Computed values

formula	space group	system	theory	remark	result
orthorhombic GaP3Y2	Imm2	spin polarization neglected	r2SCAN+rVV10	-	crystal density 4.25 g/cm3; atomisation energy per atom 5.08 eV atom⁻¹; density of states at the Fermi level 0.072 per eV per atom
trigonal GaMnRh	P3m1	(11-20) facet	r2SCAN	-	work function Φ 4.55 eV
HfMoO4	P21/c	-	r2SCAN+U	-	max. atomic moment 1.16 μ_B; μ0M 0.00 T; ferromagnetic stabilization energy relative to the lowest competing magnetic order -3 meV per magnetic atom
Ni6TeO6F6	R-3	-	r2SCAN	-	formation energy per atom -1.63 eV atom⁻¹
TiNiPd6Te	I4/mmm	-	r2SCAN	-	atomic volume 15.6 A^3/atom
Rh5As4P	P21/c	-	r2SCAN+rVV10	-	atomic volume 17.3 A^3/atom
triclinic Br2Cl4Mo2O	P-1	-	r2SCAN+rVV10	-	total magnetic moment per atom 0.00 μB per atom
Ca3In3O4	P-3m1	no spin	r2SCAN	-	atomic volume 16.8 A^3/atom
trigonal lanthanum monofluoride (LaF)	P-3	-	r2SCAN	the magnetic order is undecided	total magnetic moment per atom 0.00 μB per atom
KAuO2	Cmce	-	r2SCAN	-	shear elastic modulus 23 GPa; Young's modulus 60 GPa
LaCo2AlO5	P4/n	-	r2SCAN+U	-	total magnetic moment per atom 0.00 μB per atom
Pd8Pb	I4/mmm	double counting: fixed, bands: pbesol, kelvin: 600	PBEsol+DMFT at 600 K with a fixed double counting	-	magnetic-ion PDOS normalized to the total DOS at the poorer DMFT gap edge (0 when the gap is absent or determined by a wide band) 0.00 %